DFT results

Calculations on a Zn atom (bonded to 4 O; 2.88 Å from the defect) at an O vacancy holding two H (charge +2; as one H on metal and a hydroxyl; the missing O was bonded to 2 In, 1 Ga and 1 Zn; nearest metals In at 2.0 Å, In at 2.2 Å, Ga at 2.2 Å, Zn at 2.9 Å and Ga at 3.4 Å) in amorphous mixed oxide of indium, gallium and zinc in the atomic proportions 3:1:2 with r²SCAN (remark: not checked against measurements; a learned potential made the glass; without the cell's charged background, about 0.2 eV higher per unit of positive charge; with the core hole its sign may differ) yield an initial-state Zn 1s binding-energy shift (relative to its element's mean in the defect-free film) of 0.54 eV and an initial-state Zn 1s binding-energy shift (relative to the same atom without the defect) of 0.48 eV. Calculations on a Zn atom (bonded to 3 O; to 4 O without the defect; 2.60 Å from the defect) at an O vacancy (charge 0; the missing O was bonded to 1 Ga and 3 Zn; nearest metals Ga at 1.5 Å, Zn at 1.5 Å, Zn at 2.6 Å, Zn at 2.7 Å and Ga at 3.6 Å) in amorphous form of InGaZnO4 with r²SCAN (remark: not checked against measurements; a learned potential made the glass; with the core hole its sign may differ) yield an initial-state Zn 1s binding-energy shift (relative to its element's mean in the defect-free film) of 0.70 eV and an initial-state Zn 1s binding-energy shift (relative to the same atom without the defect) of 0.57 eV. With r²SCAN, we obtain for a Zn atom (bonded to 4 O; 3.92 Å from the defect) at an O vacancy holding one H (charge +1; as H on metal; the missing O was bonded to 3 In and 1 Zn; nearest metals In at 1.9 Å, In at 2.5 Å, Zn at 2.6 Å, In at 2.7 Å and In at 3.3 Å) in amorphous mixed oxide of indium, gallium and zinc in the atomic proportions 2:1:1 (remark: not checked against measurements; a learned potential made the glass; includes a lasting rearrangement of the glass; without the cell's charged background, about 0.2 eV higher per unit of positive charge; with the core hole its sign may differ) an initial-state Zn 1s binding-energy shift (relative to its element's mean in the defect-free film) of -0.43 eV and an initial-state Zn 1s binding-energy shift (relative to the same atom without the defect) of -0.01 eV. With r²SCAN, we obtain for a Zn atom (bonded to 4 O; 2.72 Å from the defect) at interstitial H (charge +1; as a hydroxyl; nearest metals Ga at 2.4 Å, Zn at 2.4 Å, Zn at 2.4 Å, Zn at 2.7 Å and Zn at 2.9 Å) in amorphous GaZnO_x (Ga/Zn = 1/2) (remark: not checked against measurements; a learned potential made the glass; includes a lasting rearrangement of the glass; without the cell's charged background, about 0.2 eV higher per unit of positive charge; with the core hole its sign may differ) an initial-state Zn 1s binding-energy shift (relative to its element's mean in the defect-free film) of -0.03 eV and an initial-state Zn 1s binding-energy shift (relative to the same atom without the defect) of -0.26 eV. Calculations on a Zn atom (bonded to 4 O; 2.79 Å from the defect) at interstitial H (charge -1; as H on metal; nearest metals Ga at 1.6 Å, Ga at 2.5 Å, Zn at 2.8 Å, Zn at 2.9 Å and Zn at 3.4 Å) in amorphous mixed oxide of indium, gallium and zinc in the atomic proportions 1:3:2 with r²SCAN (remark: not checked against measurements; a learned potential made the glass; usually not the lowest form at this charge; includes a lasting rearrangement of the glass; without the cell's charged background, about 0.2 eV higher per unit of positive charge; with the core hole its sign may differ) yield an initial-state Zn 1s binding-energy shift (relative to its element's mean in the defect-free film) of 0.01 eV and an initial-state Zn 1s binding-energy shift (relative to the same atom without the defect) of 0.05 eV. With r²SCAN, we obtain for a Zn atom (bonded to 5 O; 3.05 Å from the defect) at interstitial H (charge -1; as H on metal; nearest metals Zn at 1.6 Å, Zn at 1.9 Å, Zn at 2.8 Å, Zn at 3.0 Å and In at 3.1 Å) in amorphous mixed oxide of indium, gallium and zinc in the atomic proportions 2:1:3 (remark: not checked against measurements; a learned potential made the glass; the structure isn't a minimum in HSE06; usually not the lowest form at this charge; without the cell's charged background, about 0.2 eV higher per unit of positive charge; with the core hole its sign may differ) an initial-state Zn 1s binding-energy shift (relative to its element's mean in the defect-free film) of 0.33 eV and an initial-state Zn 1s binding-energy shift (relative to the same atom without the defect) of 0.12 eV. With r²SCAN, we obtain for a Zn atom (bonded to 4 O; to 5 O without the defect; 2.25 Å from the defect) at an O vacancy (charge +2; the missing O was bonded to 2 In and 2 Zn; nearest metals In at 2.2 Å, Zn at 2.3 Å, Zn at 2.4 Å, In at 2.6 Å and Zn at 3.4 Å) in amorphous InZnO_x (In/Zn = 1/2) (remark: not checked against measurements; a learned potential made the glass; includes a lasting rearrangement of the glass; without the cell's charged background, about 0.2 eV higher per unit of positive charge; with the core hole its sign may differ) an initial-state Zn 1s binding-energy shift (relative to its element's mean in the defect-free film) of 0.13 eV and an initial-state Zn 1s binding-energy shift (relative to the same atom without the defect) of 0.83 eV. Calculations on a Zn atom (bonded to 3 O; to 4 O without the defect; 1.86 Å from the defect) at an O vacancy (charge 0; the missing O was bonded to 1 In, 1 Ga and 1 Zn; nearest metals In at 1.4 Å, Zn at 1.9 Å, Zn at 2.7 Å, Ga at 3.1 Å and In at 3.4 Å) in amorphous mixed oxide of indium, gallium and zinc in the atomic proportions 4:2:3 with r²SCAN (remark: not checked against measurements; a learned potential made the glass; with the core hole its sign may differ) yield an initial-state Zn 1s binding-energy shift (relative to its element's mean in the defect-free film) of 0.51 eV and an initial-state Zn 1s binding-energy shift (relative to the same atom without the defect) of 0.15 eV.